Calculated properties

4H-silicon carbide, C-site vacancy neighboring Ti substituting for Si, 4H polytype, charge -1, spin 1/2, on the hexagonal site of C and the quasi-cubic site of Si, about Cs symmetry, nucleus: Si with 4 C at 1.85 to 1.89 Å, 3.12 Å from the atom with the most spin, mean of 2 alike
functional: hybrid DFT (HSE06)
net spin on the atom (in its Voronoi cell): 0.008 electrons
net s spin on the atom (in its PAW sphere): 0.001 electrons
net d spin on the atom (in its PAW sphere): 0.002 electrons

diamond cubic Si [Fd-3m], Fe on Si's site, charge +1, spin 3/2, about Cs symmetry, nucleus: Si with 3 Si at 2.35 Å and 1 Fe at 2.43 Å, 2.43 Å from the atom with the most spin
functional: PBEsol on HSE06 geometries
remark: not fully relaxed; another electronic state than HSE06's; may be spin-contaminated; not a gapped ground state in this method; sensitive to the k-mesh
net spin on the atom (in its Voronoi cell): -0.032 electrons

β-Si3N4 [P63/m], Ti on Si's site, charge -2, spin 1, about Cs symmetry, nucleus: Si with 4 N at 1.72 to 1.74 Å, 4.66 Å from the atom with the most spin
functional: DD-PBE0 on HSE06 geometries
net spin on the atom (in its Voronoi cell): 0.007 electrons

alpha-quartz SiO2 [P3221], C on O's site next to Ga on Si's site, charge 0, spin 1/2, about C1 symmetry, nucleus: Si with 4 O at 1.61 to 1.64 Å, 2.91 Å from the atom with the most spin
functional: DD-PBE0 on HSE06 geometries
net spin on the atom (in its Voronoi cell): 0.009 electrons

polar orthorhombic hafnium dioxide [Pca2_1], O-site vacancy neighboring an O-site vacancy, charge -1, spin 1/2, on the O site with 4 Hf at a mean 2.18 Å and the O site with 4 Hf at a mean 2.18 Å, about C1 symmetry, nucleus: Hf with 6 O at 2.04 to 2.23 Å, 3.84 Å from the atom with the most spin
functional: r2SCAN on HSE06 geometries
remark: this charge is never the stable one; the electron may be partly the host's own
net spin on the atom (in its Voronoi cell): 0.124 electrons